Simulation summary

r2SCAN, from the Fermi surface run on TaMn in Pm-3m finished: mean plasma frequency = 4.57 eV